compound  symmetry  measured  functional  result
Na4MgAl2GeO8  Pc, #7  -  r2SCAN  mass density 3.01 g cm⁻³; energy relative to competing phases 14 meV per atom; energy of cohesion 4.99 eV/atom
La2Os  Pnma, #62  -  r2SCAN  mass density 9.36 g cm⁻³; energy relative to competing phases 7 meV per atom; energy of cohesion 5.51 eV/atom; density of states at the Fermi energy 0.61 per eV per atom
Hf3Zr4TaC4N4  I4/mmm, #139  -  r2SCAN  mass density 10.18 g cm⁻³; energy relative to competing phases 21 meV per atom; energy of cohesion 7.70 eV/atom; density of states at the Fermi energy 0.25 per eV per atom
YSn2Ge  Cmcm  -  r2SCAN  mass density 6.73 g cm⁻³; energy relative to competing phases 30 meV per atom; energy of cohesion 4.11 eV/atom; density of states at the Fermi energy 0.33 per eV per atom
AlB2-type tantalum diboride  -  density = 12.6 g/cm³ (298 K), cohesive energy = 7.269 eV per atom (derived from the formation enthalpy)  r²SCAN+rVV10  mass density 12.36 g cm⁻³; energy relative to competing phases 58 meV per atom; energy of cohesion 7.68 eV/atom; density of states at the Fermi energy 0.31 per eV per atom
Ba2Ta2O7  I4/mmm, #139  -  r²SCAN+rVV10  mass density 7.34 g cm⁻³; energy relative to competing phases 145 meV per atom; energy of cohesion 6.96 eV/atom
Sr2CaGa2S5F2  I-4m2, #119  -  r²SCAN+rVV10  mass density 3.60 g cm⁻³; energy relative to competing phases 199 meV per atom; energy of cohesion 4.54 eV/atom
inverse spinel nickel aluminate  Imma, #74  NiAl2O4 (spinel, Fd-3m): density = 4.51 g/cm³ (X-ray density)  r²SCAN+U  mass density 4.51 g cm⁻³; energy relative to competing phases 20 meV per atom
MgZr3Bi2  P-4m2, #115  -  r²SCAN+rVV10  mass density 8.45 g cm⁻³; energy relative to competing phases 144 meV per atom; energy of cohesion 4.44 eV/atom; density of states at the Fermi energy 0.75 per eV per atom
Ba4LaAsS4  I4/m, #87  -  r²SCAN+rVV10  mass density 4.63 g cm⁻³; energy relative to competing phases 53 meV per atom; energy of cohesion 5.12 eV/atom
ThCoGe2  Immm  -  r2SCAN  mass density 9.77 g cm⁻³; energy relative to competing phases 54 meV per atom; energy of cohesion 5.19 eV/atom; density of states at the Fermi energy 0.42 per eV per atom
NaAlGeTe4  I-4, #82  -  r²SCAN+rVV10  mass density 4.47 g cm⁻³; energy relative to competing phases 32 meV per atom; energy of cohesion 3.17 eV/atom
nickel molybdate  Cmcm, #63  -  r²SCAN+U+rVV10  mass density 4.87 g cm⁻³; energy relative to competing phases 35 meV per atom
GaCrMo2O8  Immm, #71  -  r2SCAN  mass density 5.87 g cm⁻³; energy relative to competing phases 16 meV per atom; energy of cohesion 5.53 eV/atom
CsBe2ScAl6V2O18  R-3m, #166  -  r2SCAN  mass density 3.51 g cm⁻³; energy relative to competing phases 91 meV per atom; energy of cohesion 6.17 eV/atom
MnRhPdGa  I-4m2  -  r2SCAN  mass density 9.85 g cm⁻³; energy relative to competing phases 7 meV per atom; energy of cohesion 4.55 eV/atom; density of states at the Fermi energy 0.15 per eV per atom